First-principles data

- strontium lanthanum silicide (SrLaSi4) (I-4m2, tetragonal), neutral interstitial Sr (Sr_i), 30-atom cell: optB88-vdW electronic density of states near the Fermi level (within about 0.4 eV) 0.388 states/eV per atom
- lutetium hydride (LuH3) (P-3c1, trigonal), neutral O interstitial defect (O_i), 24-atom cell, H-rich: SevenNet-l3i5 (machine-learned potential) defect formation enthalpy ΔHf -3.07 eV